Calculated properties

Formula, Space group, Functional, Mean atomic volume [Å³ per atom]
Ca4Ga4O13Sc2, I-42m, SevenNet-l3i5 (machine-learned potential), 17.0
ordered CdSe0.4Te0.6, R3m, DFT-PBEsol, 31.7